Computed values

Task: estimate the TASK result for a V_O–N complex near the Al₂O₃/GaN(0001) interface (amorphous Al₂O₃ on GaN(0001) (Ga face), interface no. 1, 0.8 Å from the interface into the Al₂O₃) (remark: one site in one model; the same calculation in HSE06 missed its lab check).
Answer: defect transition level (+1/0) above E_V of GaN 0.20 eV and defect transition level (0/-1) above E_V of GaN 0.64 eV

Task: estimate the TASK result for an interfacial N dangling bond backed by two Si and one Ga, with F added, in Si₃N₄ on the polar faces of GaN (amorphous Si₃N₄ on GaN(0001) (Ga face), interface no. 1, 1.1 Å from the interface into the Si₃N₄) (remark: one site in one model; one charge is only metastable; the glass itself may hold the carrier; a lower structure may be missing; the passivant doesn't stay bonded at the defect; the defect moves or rebonds away from this site; a nearby site is lower; a lower state of another sort isn't counted; the same calculation in HSE06 missed its lab check).
Answer: defect transition level (0/-1) above E_V of GaN -0.27 eV